compound	system	method	d_C-Sb (new bond, final state) [Å]	d_Br-Ga (new bond, final state) [Å]
adsorbate-free GaSb(110)	reaction CBr4(g) → CBr3* + Br* (dissociative adsorption; CBr3 goes to the Sb atom and Br to the Ga atom) at two bonded surface atoms (bare Ga and bare Sb), periodic surface cell, 1.58 nm²	r2SCAN+rVV10	2.24	2.35